## tetragonal Gd2GeWO8 in I-4
r2SCAN meta-GGA results
volume per atom: 12 Å³/atom

## tetragonal Ta2MnPd9 in P4/mmm
r2SCAN meta-GGA results
volume per atom: 15 Å³/atom

## rhombohedral ordered Ba0.5Sr0.5Te0.5Se0.5 in R3m
r2SCAN+rVV10 results
volume per atom: 36 Å³/atom

## trigonal K3ZnMn2F9 in P-3m1
r2SCAN+U results
volume per atom: 14 Å³/atom

## trigonal TlInGa2F8 in P-3m1
r2SCAN meta-GGA results
volume per atom: 22 Å³/atom

## Y3Sc3Ni in C2/m
r2SCAN meta-GGA results
volume per atom: 26 Å³/atom

## monoclinic MgFe3P2 in C2/m
r2SCAN meta-GGA results
volume per atom: 13 Å³/atom

## orthorhombic CaZn5Ga7 in Imm2
r2SCAN meta-GGA results
volume per atom: 17 Å³/atom